DFT results

At the ωB97M-V//ωB97X-D3(BJ) level, Fe(CO)(NO)2⁻(g) → Fe(CO)(NO)⁻(g) + NO(g) (remark: not checked against measurements; spin-contaminated) shows an energy of dissociation at 0 K of 2.04 eV.

At the LAK ΔSCF on r2SCAN geometries level, a Hf atom (bonded to 7 O at 2.01 to 2.23 Å; 3.4 Å from the defect's centre; 3.7 Å into the monoclinic HfO2(010) from the electrode's outer plane) at La on Hf's site (3.0 Å into the monoclinic HfO2(010) from the electrode's outer plane) in a stack of m-phase HfO2(010) film between TiN(001) contacts with 7.5 added oxygen atoms per square nanometer (remark: atoms' shifts narrowly missed their lab check; one small model of the interface; includes a wider rearrangement of the stack; the frozen core made Hf's shifts 21% too large in test molecules) shows a defect-induced shift in the Hf 4f binding energy of the same atom of -0.70 eV.

At the transition-state theory on ωB97M-V//r2SCAN+rVV10 level, the reaction N-H* + Si(nPr)(OMe)3 → N-Si(nPr)(OMe)2* + MeOH (Si(nPr)(OMe)3 = trimethoxy(propyl)silane) on AlN(0001) slab in which three of every four top aluminum atoms carry NH2 and the fourth carries NH3 (1.00 nm² cell, gas at 10 Pa) (remark: r2SCAN+rVV10 missed its lab check on sticking probabilities; a higher saddle may lie on the way; the polar slab has an unscreened field) shows a kB T² d ln k/dT for the reaction from the adsorbed state at 250 °C of 1.69 eV, a log k (base 10, k in s⁻¹) for the surface reaction from the adsorbed state at 250 °C of -6.7, a log10(k_rev/s⁻¹) at 250 °C of 5.8 and a log10 of the reactive sticking coefficient at 250 °C of -17.1.

At the r2SCAN+rVV10 on rescaled rev-vdW-DF2 geometries level, a layer of atomic F on the Al/Ni-terminated NiAl(110) surface (10.0 F atoms/nm²) (remark: the same calculation in rev-vdW-DF2 missed its lab check on pure metals; metastable, as a structure with a displaced host atom lies lower) shows a mean adsorption energy per F atom (F taken from gaseous HF minus ½ H2, negative if exothermic) of -1.18 eV.